First-principles data

Task: estimate the hybrid DFT (HSE06) result for a V_N carrying 2 extra F atoms near the SiO₂/GaN(1-100) heterointerface (GaN side of interface 1, d = 0.5 Å) (remark: one site in one model; its depth differs with its charge; not checked against measurements).
Answer: binding energy (positive if bound) relative to 2 separate atoms of interstitial F 5.2 Å into the GaN (Fermi level at the CBM of GaN) 5.67 eV